{"compound": "Hf3MgN4", "space_group": "Pm-3m, cubic", "system": "Ar interstitial", "method": "r2SCAN", "binding energy of one added Ar atom [eV]": -12.52, "volume that one added Ar atom takes up [Å³]": 23.3, "change of the cell's net moment with one Ar atom added [μB]": 0.00}
{"compound": "In4As3P", "space_group": "P-43m, cubic", "system": "Ar interstitial", "method": "r²SCAN+rVV10", "binding energy of one added Ar atom [eV]": -3.05, "volume that one added Ar atom takes up [Å³]": 24.6, "change of the cell's net moment with one Ar atom added [μB]": 0.00}
{"compound": "Co10FeB3", "space_group": "Fm-3m, cubic", "system": "Ar interstitial", "method": "r2SCAN", "binding energy of one added Ar atom [eV]": -6.72, "volume that one added Ar atom takes up [Å³]": 12.3, "change of the cell's net moment with one Ar atom added [μB]": -0.19}
{"compound": "In2AsP", "space_group": "P-4m2, tetragonal", "system": "Ar interstitial", "method": "r²SCAN+rVV10", "binding energy of one added Ar atom [eV]": -3.23, "volume that one added Ar atom takes up [Å³]": 24.7, "change of the cell's net moment with one Ar atom added [μB]": 0.00}
{"compound": "Al19Co6", "space_group": "C2/m, monoclinic", "system": "Ar interstitial", "method": "r2SCAN", "remark": "with one Al atom pushed out of its site, with the framework broken", "binding energy of one added Ar atom [eV]": -3.77}
{"compound": "Cu3AsTe4", "space_group": "I-42m, tetragonal", "system": "Ar interstitial", "method": "r²SCAN+rVV10", "remark": "with the framework broken", "binding energy of one added Ar atom [eV]": -2.56}